Simulation summary

Within r²SCAN, Mo3Al on top of a-SiO2 (remark: a learned potential made the glass) is found to have an effective work function of 3.981 eV, a work function of the parted electrode of 4.129 eV and a unrelaxed work of separation of 1.067 J/m². Within r2SCAN+rVV10 with HSE06 band edges, Ta2Ni(211) (I4/mcm) deposited on CdTe(110) (F-43m) (remark: this method failed a lab check: a barrier's change between two metals on one substrate) is found to have an electron barrier of 0.21 eV and a hole barrier of 1.08 eV.